{"formula": "TiCu2Al", "sg": "Fm-3m", "case": "Zn substituting for Ti, 1 in 8", "xc": "DFT (LDA)", "remark": "doubtful: it includes the strain energy of another functional's geometry", "substitution energy E_sub [eV]": 1.1}
{"formula": "tetragonal Au3 Pt1 Zr2", "sg": "P4mm", "case": "Mo replacing Zr (next to 6 Au and 4 Pt), 1 of 8 replaced", "xc": "r2SCAN+rVV10", "substitution energy E_sub [eV]": 3.3}